First-principles data

At the r²SCAN level, AgGa3Al [Pmma] shows an absorption cross section per particle volume (C_abs/V) for a small sphere immersed in water, 400 to 700 nm of 6.6 μm²/μm³ and an absorption cross section per particle volume (C_abs/V) for a small sphere immersed in water, 700 to 1350 nm of 1.8 μm²/μm³.
At the r2SCAN+U level, Ba3CoO5 [I4/mcm] shows a largest spin magnetic moment in an atom-centered sphere of 2.95 μ_B.
According to r2SCAN+rVV10, C22H14N4O4 [P-1] has an elastic constant C11 of 24.9 GPa, an elastic constant C12 of 24.6 GPa, an elastic constant C13 of 5.0 GPa, an elastic constant C22 of 30.1 GPa, an elastic constant C23 of 9.0 GPa and an elastic constant C33 of 38.2 GPa.
At the r2SCAN with spin–orbit coupling level, TlCuPS3 [P2_1/c] shows a VB spin splitting of 0.00 meV, a spin-splitting parameter α of the valence band of 0.00 eV Å, a spin-orbit-induced spin splitting in the conduction band of 0.00 meV and a spin-splitting strength α in the conduction band of 0.00 eV Å.
At the r2SCAN+rVV10 level, K2CaMgSb2 [P-4m2] shows a magnitude of CQ(Ca) of 0.496 MHz, a frequency of the uppermost Ca NQR line of 0.106 MHz, an EFG Vzz (Mg) of 0.66 ×10²¹ V/m², a quadrupole asymmetry parameter for magnesium of 0.00, a magnitude of CQ(Mg) of 3.17 MHz and a frequency of the uppermost Mg NQR line of 0.952 MHz.
At the HSE level, Rb3NiF7 [P4/mbm] shows a calculated direct gap Eg^dir of 2.87 eV and a calculated energy gap including spin-orbit interaction of 2.85 eV.
According to r²SCAN, YVPt2Sn2 [Pmn2_1] has an yttrium 4d occupation number per atom of 2.2, a barycentre of the filled part of the Y 4d band referenced to the valence band edge Ev of -2.39 eV, a vanadium 3d occupation number per atom of 3.8, a barycentre of the filled part of the V 3d band referenced to the valence band edge Ev of -1.61 eV, a platinum 5d occupation number per atom of 8.9 and a barycentre of the filled part of the Pt 5d band referenced to the valence band edge Ev of -3.83 eV.
According to r²SCAN, YAu7Al5 [Imm2] has a bulk resistivity times mean free path along the axis where the product is largest of 29.5 ×10⁻¹⁶ Ω m².
According to r2SCAN+U, Ba2MgFe2B2P4O18 [P-1] has a ΔHf of -2.72 eV/atom.
According to r2SCAN+U, NiRhO2 [R-3m] has an interband contribution to ε2 at 3 eV of 5.4 and an interband contribution to ε2 at 5 eV of 3.6.
At the r2SCAN+rVV10 level, C16H11NO3 [P-1] shows a CBM effective mass of 3.40 m₀.
According to r2SCAN+rVV10, Pb4PuTe5 [I4/mmm] has a net magnetization of 0.58 μ_B/atom.